K2SbOF5 in P31, (10-13) face; r2SCAN+rVV10; surface energy σ 0.32 J/m²
PbSiC2 in P-4m2; r2SCAN; ΔE_f 0.73 eV atom⁻¹